{"formula": "Zn₃InGaO₆", "sg": "R3m", "xc": "SCAN", "remark": "doubtful: it includes the strain energy of another functional's geometry", "enthalpy of formation [eV/atom]": -1.63}
{"formula": "Co3PtTe4", "sg": "P2/m", "xc": "r2SCAN+rVV10", "average DOS within approximately ±0.2 eV of the Fermi level [states/eV per atom]": 0.649, "spin polarisation of the electronic states near the Fermi level [%]": -23.32, "maximum local spin moment [Bohr magnetons]": 1.573}
{"formula": "HfSi₃C₄", "sg": "P3m1", "xc": "GFN1-xTB (tight binding)", "electron band mass [m₀]": 3.69}
{"formula": "Mn", "sg": "Im-3m", "case": "at 6 GPa", "xc": "r2SCAN meta-GGA", "average DOS within approximately ±0.2 eV of the Fermi level [states/eV per atom]": 1.774, "spin polarisation of the electronic states near the Fermi level [%]": 78.38}
{"formula": "Ti₃VSi₂Ge₂", "sg": "Pmmm", "xc": "r2SCAN meta-GGA", "average volume per atom [Å^3/atom]": 14.8}
{"formula": "PbCdSeTe", "sg": "R3m", "xc": "DFT-LDA", "average volume per atom [Å^3/atom]": 27.1}
{"formula": "ZrSiC2", "sg": "R3m", "xc": "GLLB-SC", "electron band mass [m₀]": 0.58}
{"formula": "Ga₃AlP₄", "sg": "Pmm2", "case": "uniaxial strain ε = -1% along [001]", "xc": "PET-OMat-S (machine-learned potential)", "strain energy Es [meV per atom]": 0.593, "tension-positive uniaxial stress [GPa]": -0.888}